[DFT (r2SCAN)] Sm₃ReO₈ (001) [P2₁/c]: surface energy per unit area = 0.79 J m-2
[r2SCAN+rVV10] LiBiTeI₂ (0001) [P3m1]: surface energy per unit area = 0.11 J m-2
[r2SCAN+rVV10] Zn₃AsTe₂ (001) [Pbca]: surface energy per unit area = 0.53 J m-2
[DFT (r2SCAN)] TlGa₈Al₇As₁₆ (112) [I-42m]: surface energy per unit area = 0.92 J m-2
[DFT (r2SCAN)] BaAuSb (11-23) [P6₃/mmc]: surface energy per unit area = 0.62 J m-2
[DFT (r2SCAN)] CoAlO3 [R-3], (01-12) surface, no spin: surface energy per unit area = 1.86 J m-2
[r2SCAN+rVV10] SrCaSeS (10-14) [R3m]: surface energy per unit area = 0.55 J m-2
[DFT (r2SCAN)] olivine-type Ca₂GeS₄ (210): surface energy per unit area = 0.65 J m-2
[DFT (r2SCAN)] RaCu₂ThS₄ (11-2) [C2/m]: surface energy per unit area = 0.46 J m-2
[DFT (r2SCAN)] BaMgSb (113) [P4/nmm]: surface energy per unit area = 0.42 J m-2
[DFT (r2SCAN)] gadolinium hydride oxide (211) [F-43m]: surface energy per unit area = 1.29 J m-2
[DFT-PBEsol] LuHfN2 [R-3m], (10-14) surface: surface energy per unit area = 1.53 J m-2
[DFT (r2SCAN)] Pt2Cu [P-3m1], (0001) surface: surface energy per unit area = 1.13 J m-2
[r2SCAN+rVV10] Ni₂₃Ge₆Se₄ (100) [Cm]: surface energy per unit area = 0.50 J m-2
[r2SCAN+rVV10] Pd7PtIn2Al2 [Pm], (10-1) surface: surface energy per unit area = 1.81 J m-2
[DFT (r2SCAN)] CaLaGaO₄ (010) [Pnma]: surface energy per unit area = 1.24 J m-2
[r2SCAN+rVV10] NaSiSe₂ (100) [P-1] (remark: may be polar): surface energy per unit area = 0.34 J m-2
[r2SCAN+rVV10] Be2TeSe [Cmmm], (110) surface: surface energy per unit area = 0.41 J m-2
[DFT (r2SCAN)] Mg₂TeO₅ (110) [Cmcm]: surface energy per unit area = 0.84 J m-2
[DFT (r2SCAN)] Ag₂Ir₂O₇ (211) [Fd-3m]: surface energy per unit area = 1.38 J m-2
[DFT (r2SCAN)] Ta4NbRe5 [I4/mmm], (101) surface: surface energy per unit area = 3.57 J m-2
[DFT (r2SCAN)] ZrZnSi (013) [Pnma]: surface energy per unit area = 1.55 J m-2
[DFT (r2SCAN)] lanthanum indium oxide (02-21) [R-3] (remark: may be polar): surface energy per unit area = 0.82 J m-2
[DFT (r2SCAN)] Ba₃Ru₂O₆(O₂)₃ (001) [C2/m] (remark: perhaps lowered by a distortion): surface energy per unit area = 0.24 J m-2
[DFT (r2SCAN)] BaAcSiO₃N (001) [Pnma]: surface energy per unit area = 1.02 J m-2
[DFT (r2SCAN)] CaCu₂GeS₄ (001) [I-42m] (remark: may be polar): surface energy per unit area = 0.96 J m-2
[r2SCAN+rVV10] Zn₃SbTe₂ (13-1) [Cc]: surface energy per unit area = 0.39 J m-2
[DFT (r2SCAN)] Na₃Ge₃TaSi₂O₁₄ (-211) [P1]: surface energy per unit area = 1.03 J m-2
[DFT (r2SCAN)] LaRu₂AsN (111) [Cmcm]: surface energy per unit area = 1.38 J m-2
[DFT (r2SCAN)] Ga₂Al₅IrO₁₂ (20-1) [P-1]: surface energy per unit area = 1.22 J m-2
[DFT (r2SCAN)] Cd₁₁Zn₄AlPTe₁₅ (110) [Cm]: surface energy per unit area = 0.31 J m-2
[DFT (r2SCAN)] HfW₂O₆ (11-1) [P2₁/c]: surface energy per unit area = 1.57 J m-2